Zn3SSe2 (space group Cmc21), (100) surface, 11.7 Å film / rSCAN / IP: 6.25 eV
PbZnTe2 (space group P63mc), sheet, 1 layer / PET-OMat-S+D3(BJ) (machine-learned potential) / cleavage energy: 0.33 J m-2